Calculated properties

Compound; Symmetry; Case; Method; Remark; Result
H interstitial near the amorphous ZrO₂/amorphous Al₂O₃ interface; -; d = 4.2 Å from interface 2 into a-ZrO₂, bonding: 1 O (q = +1), 2 Zr (q = -2); TASK; "one site in one model; a metastable level in HSE06; the H stays a proton, with its electrons on the stack's own atoms; the same calculation in HSE06 missed its lab check"; (0/-1) charge transition level above the VBM of amorphous ZrO₂ 2.09 eV
α-cristobalite SiO2(101) with 4.9 single silanols per nm²; -; "etch step (*NH)2(*O)SiF + CH3F(g) → (*NH)2SiF2 + *OCH3 (CH3F breaking the Si-O back bond; NH in place of two of the site's O neighbours), 1.63 nm² cell"; r2SCAN+rVV10; not checked against measurements; reaction energy from separated reactants to product 0.44 eV
InGaZnO₄ (amorphous, surface OH: 6.9 nm⁻²); -; "band of the bend of OH bonded to Ga and In (the lower in wavenumber of 2 such; one mode per cell) at the reacting site after the step O-H* + Si(OEt)4 → O-Si(OEt)3* + EtOH, slab model with a cell area of 1.2 nm²"; r2SCAN+rVV10; "one small patch, and a learned potential made the glass; the product may have lower forms; less sure, as it couples to atoms that were held"; relative contribution of the named vibration to the band 75 %
O interstitial (O_i) near the interface, o-Hf₀.₅Zr₀.₅O₂(100) on a-SiO₂; -; 3.0 Å into the orthorhombic Hf0.5Zr0.5O2 from interface 2, bonded to 1 Hf + 2 Zr at charge +1, bonded to 1 Hf + 2 Zr at charge -2, Fermi level at the VBM of orthorhombic Hf0.5Zr0.5O2, against O2 molecules; DFT-HSE06; "one site in one model; the defect moves or rebonds away from this site; not checked against measurements"; formation energy (q = 0) 1.29 eV
reconstructed bare β-Si₃N₄(0001); -; one impact of a neutral 15 eV Ar atom, impinging along the normal, 0.1 Å from the highest Si atom, its line 0.10 Å from an Si 0.6 Å down from the top and 1.66 Å from an N at the top, 0 K slab, depth counted downward from the host's highest atom, negative above it; r2SCAN molecular dynamics; one trajectory, not a mean; "instantaneous separation r between the projectile and its nearest neighbour at 1.3 fs 3.60 Å; instantaneous separation r between the projectile and its nearest neighbour at 8.9 fs 3.04 Å; instantaneous separation r between the projectile and its nearest neighbour at 16.6 fs 2.51 Å; instantaneous separation r between the projectile and its nearest neighbour at 24.8 fs 1.88 Å; instantaneous separation r between the projectile and its nearest neighbour at 30.9 fs 1.62 Å; instantaneous separation r between the projectile and its nearest neighbour at 47.2 fs 2.30 Å"
wurtzite aluminum nitride; -; W(Al) center, charge -1, spin 2, about Cs symmetry, nucleus: W with 4 N at 2.03 to 2.17 Å, part of the defect and with the most spin; DFT-HSE06; "transition-metal guests' couplings missed their lab check; sensitive to the k-mesh; the orbital term is left out, and may be large; the isotropic part lacks core polarization; in a test radical the isotropic part was over 25% off the all-electron value"; ¹⁸³W anisotropic HFCC (A∥ − A_iso)/2 -10.8 MHz
additional O atom in a-Ta₃₉Al₁₄N₄₇; -; in one cell, at the highest saddle of the easiest endless path, with nearby atoms Al 1.90, Al 1.94, Ta 1.99 Å away; DFT-r2SCAN; a learned potential made the glass; "q_Bader(O) -1.45 e; est. partial vol. of O 5.4 Å³; maximum host-atom displacement (N atom) 0.62 Å"
O-adsorbed Ir(100) (θ = 20.4 O/nm², initially adsorbate-free surface); -; in-plane supercell area: 1.18 nm2; RPBE//r2SCAN+rVV10; "a rebuilt layer, which a real surface needn't reach; r2SCAN+rVV10 missed its lab check on level shifts; r2SCAN+rVV10's magnetism here may be an artefact; this coverage is unstable against its neighbours, or a lower structure was missed"; "work function (WF) 6.49 eV; change in surface work function compared with the surface before modification 1.09 eV"
Ni₃Si (trinickel silicide); Pm-3m; Iᵢ center, another low site, I takes a site of Si and pushes that atom out, I next to 11 Ni, one Si atom moved from its own site to a site of Ni, host Ni displaced off the lattice sites, 0.20 Å from the nearest ideal Si site; DFT-r2SCAN; -; "closest I-Ni contact 2.27 Å; shortest I–V_Ni distance 2.6 Å"
ordered Mg₀.₁₂₅Zn₀.₈₇₅Se; F-43m; As(Zn) center, atomically ordered alloy, substitution at the 4b Wyckoff site, 4 neighbouring Se atoms, average site–Se distance 2.47 Å; DFT-HSE06; -; "As–Se nearest-neighbour bond length for charge +2 2.48 Å; off-centre displacement of the As atom at charge +2 0.01 Å; As–Se nearest-neighbour bond length for charge +1 2.54 Å; off-centre displacement of the As atom at charge +1 0.06 Å; As–Se nearest-neighbour bond length for charge 0 2.58 Å; off-centre displacement of the As atom at charge 0 0.70 Å"
Si(CH₂Cl)(CH₃)₂-OSiH₃ (a model compound for silanized oxides or low-k films) undergoing Si–O cleavage by OH⁻ in aqueous medium; -; extra explicit waters: 3, etchant: 1 M, mechanism: associative; ωB97M-V/SMD//B3LYP-D4; this method missed its lab check; "complexation free energy at 25 °C (reactant complex minus separated reactants) 30.8 kJ/mol; relative Gibbs energy of TS1 (Si-O formation, 25 °C, separated reactants taken as zero) 63.7 kJ/mol; Gibbs free energy of the intermediate (adduct) relative to the separated reactants at 25 °C 50.0 kJ/mol; free energy of the second transition state (Si–O bond breaking) relative to the isolated reactants at 25 °C 56.4 kJ/mol; ΔG of the product complex vs. separated reactants (25 °C) 1.4 kJ/mol"
Pt(CH₃)₂(CO)₂ + CH₃OH → PtH(CH₃O)(CH₃)₂(CO)₂ (gas phase, oxidative addition); -; -; ωB97X-D3(BJ); -; "S(TS) − S(separated reactants) at 298 K and 1 bar on the singlet spin surface -173.8 J/(mol K); change in zero-point energy on going from the free reactants to the singlet transition state -6.7 kJ/mol"
AlI₃ on Al/Sc-terminated Al₃Sc(111) in the presence of preadsorbed bromine (7.7 × 10¹⁴ atoms/cm²); -; periodic surface cell of 1.16 square nanometres; RPBE//rev-vdW-DF2; "the same calculation in rev-vdW-DF2 missed its lab check on clean surfaces; it binds differently on the clean surface"; ΔE_ads relative to the clean surface (positive = weaker adsorption) 1.52 eV
substitutional H on an O site in amorphous indium tungsten oxide (In/W = 14/1); -; -; DD-PBE0; "a learned potential made the glass; not checked against measurements; single trapped electrons weren't searched, and may be lower in hybrids; some of its traps are shallow in r2SCAN, and may ionise in a larger cell; leaves out sites that trap nothing; at some sites another trap is over 1 eV lower"; "std. dev. of the charge-state transition level ε(+1/-1) over sites 0.31 eV; standard deviation among sites of the charge-state transition level (+1/-1), after any energetically downhill hop in either charge state 0.23 eV"
BN; F-43m; N on B's site at the perfect screw dislocation, Burgers vector 1/2⟨110⟩, line along ⟨110⟩, lowest core structure found, one defect per 10.2 Å of line; DFT-r2SCAN; not checked against measurements; "ε(0/-1) − E_VBM,bulk at the core 2.27 eV; ε(-1/-2) − E_VBM,bulk at the core 3.52 eV; ε(+2/+1) − E_VBM in the bulk 0.82 eV; ε(+1/0) − E_VBM in the bulk 2.37 eV; ε(0/-1) − E_VBM in the bulk 3.98 eV; ε(-1/-2) − E_VBM in the bulk 4.72 eV"
α-germanium selenide; Pnma; Pd(Ge) center, chemical potentials referenced to the elemental phases; rev-vdW-DF2 with HSE06 band edges; not checked against measurements; "energy of defect formation with the Fermi level at the gap centre 0.78 eV; equilibrium charge state for a mid-gap Fermi level -2 e"
the gas-phase dissociative ionization e⁻ + NbCl5(NCMe) → NbCl4(NCMe)⁺ + Cl + 2 e⁻; -; NCMe: acetonitrile; PBE0-D3(BJ)//ωB97X-D3(BJ); not checked against measurements; Eth (thermochemical, 0 K) 9.88 eV
m-hafnium oxide; -; Sr(Hf)-W(Hf) pair, charge +1, spin 1/2, about C1 symmetry, nucleus: Hf with 7 O at 1.97 to 2.56 Å, 2.08 Å from the atom with the most spin; DD-PBE0 on HSE06 geometries; this charge is never the stable one; spin density integrated over the atom's Voronoi cell -0.013 electrons
In on Hf's site near the interface of amorphous HfO2 on amorphous InGaZnO4; -; 2.1 Å into the amorphous HfO2 from interface 1, at a site bonded to 7 O; DFT-r2SCAN; "one site in one model; shallow levels aren't counted"; "thermodynamically stable charge state with EF at the valence band maximum of amorphous InGaZnO₄ 1 e; equilibrium defect charge in the n-type limit, EF = EC of amorphous InGaZnO₄ -1 e"
CH3 adsorbed on Al-terminated γ-TiAl(110) precovered with 10.2 CH3 per nm²; -; periodic surface cell of 1.37 square nanometres; rev-vdW-DF2; "the surface itself rearranges; the layer rearranges into a lower form than its reference; the layer has a lower arrangement that the search missed; may include a further rebuilding of the surface"; "net Bader charge of the adsorbate -0.70 e; adsorption-induced work function change 0.06 eV; maximum harmonic vibrational wavenumber of the adsorbate 3033 cm^-1"
gas-phase ion-pair formation e⁻ + MoMeCl5 → MoCl5⁻ + CH3⁺ + e⁻; -; -; CCSD(T)//ωB97X-D3(BJ); "not checked against measurements; some of this molecule's thresholds have a large triples correction"; Eth (thermochemical, 0 K) 6.17 eV
amorphous GaZnO_x (Ga/Zn = 1/2); -; "Ga atom (with a share of the trapped electrons; neighbours O at 1.83, 1.85 and 1.88 Å; nearest metal Zn at 2.70 Å; 1.62 Å from the defect) at an O vacancy (charge 0; the missing O was bonded to 1 Ga and 2 Zn; nearest metals Zn at 1.6 Å, Zn at 1.6 Å, Ga at 1.6 Å, Zn at 3.3 Å and Zn at 3.4 Å)"; LAK ΔSCF on r2SCAN geometries; "not checked against measurements; a learned potential made the glass"; Ga 2p core-level binding energy shift relative to the Ga average in the defect-free film -0.59 eV
MgO; Fm-3m; Sc on Mg's site next to a vacancy of Mg, charge -1, atom: Sc with 6 O at 2.03 to 2.19 Å, part of the defect; PBEsol ΔSCF on r2SCAN geometries; such values missed their lab check, which had only other elements; Sc 2p XPS chemical shift vs. Sc on the Mg site (q = +1) -0.91 eV
rutile TiO2 with 1 Sr for Ti and 2 Ta for Ti in 16 formula units; -; lowest arrangement found, stress-free, space group P1, the ideal rutile cell's axes a ≤ b; r2SCAN+rVV10; "this method missed its lab check; the rutile cell can't hold a distortion that may lower it; the cell is polar, so this may be a frozen ferroelectric's response; undoped rutile TiO2 comes out much too soft"; "a-axis soft-mode frequency 145 cm^-1; soft-mode frequency along the b axis 66 cm^-1; soft TO mode frequency for E ∥ c 78 cm^-1; relative contribution of the soft mode to the lattice dielectric constant along a 0.14; proportion of the ionic dielectric response along b arising from the soft phonon 0.12; Δε_soft/ε_ion along c 0.40"
NiSi2; Fm-3m; interstitial Al; PBEsol on r2SCAN geometries; "not checked against measurements; it pushes an atom of Si off its site"; dissolution energy of Al, referenced to bulk Al 3.17 eV
Ge(100)-(2×1):Br with one Br on each dimer atom; -; "etch step (*Ge)2GeBr2 + Br(g) → (*Ge)GeBr3 + *Ge• (Br• breaking the Ge-Ge back bond; once the site has reacted with 1 Br2), in-plane supercell area: 1.28 nm2"; r2SCAN+rVV10; "not checked against measurements; includes the strain of a crowded layer; one ligand starts as a bridge to another atom; without the halogen atom's spin-orbit coupling"; adsorption energy before reaction (negative if bound) -0.51 eV
α-AlF₃(11-20) surface; -; reaction AlI3* → Al vacancy + AlI3(g) at a top Al atom (originally bonded to 5 F), in-plane supercell area: 1.39 nm2; ωB97M-V//r2SCAN+rVV10; "not checked against measurements; a state may be metastable"; desorption energy (E_des) of the etch product 2.56 eV
amorphous InGaZnO_x (In/Ga/Zn molar ratio 1/4/1); -; "O atom (bonded to 3 Ga and 1 Zn; 3.13 Å from the defect) at an O vacancy (charge 0; the missing O was bonded to 1 In, 2 Ga and 1 Zn; nearest metals Ga at 1.5 Å, Zn at 1.7 Å, Ga at 2.3 Å, In at 2.3 Å and Ga at 3.5 Å)"; DFT-r2SCAN; "such values missed their lab check; a learned potential made the glass; the sign means little, as η is near 1"; "¹⁷O quadrupole coupling constant (C_Q) 3.12 MHz; asymmetry parameter η of the electric field gradient tensor 0.97"
adsorbed H atom on Ru(10-15) in the presence of preadsorbed ethylcyclopentadienyl (1.8 nm⁻²); -; periodic surface cell of 1.69 square nanometres; rev-vdW-DF2; this method missed its lab check on clean surfaces; formation energy referenced to gas-phase H₂ -0.70 eV
amorphous InZnO_x (In/Zn = 1/3); -; O atom (neighbours Zn at 1.90 Å (which has 4 O), Zn at 1.95 Å (4 O), Zn at 1.97 Å (4 O), Zn at 2.05 Å (4 O)), melt-quench model no. 7, without defects, 1 eV smearing, energy calibration from the experimental ZnO peak position; LAK with a full core hole on r2SCAN geometries; "not checked against measurements; a learned potential made the glass"; "O K-edge absorption intensity at the top of peak 1 of 2 (as a cross section) 0.95 Mb; O K-edge absorption cross section at the 2nd of 2 peaks 0.55 Mb"
2H-MoTe2; P63/mmc; Ni on Mo's site; DFT-HSE06; this charge state isn't settled; "Ni–Te nearest-neighbour bond length for charge -2 2.47 Å; off-centre displacement of the Ni atom at charge -2 0.75 Å"
equilibrium in water between reactants [Sb(OH)₆]⁻ + C₂H₅NO₂ and products [Sb(C₂H₄NO₂)(OH)₅]⁻ + H₂O; -; ligand, in any protonation state: glycinate; ωB97M-V/C-PCM//B3LYP-D4 with no outer waters; not checked against measurements, and ωB97M-V/SMD's mean absolute error on binding constants is 9.3 log units; log10 equilibrium constant (25 °C) -0.2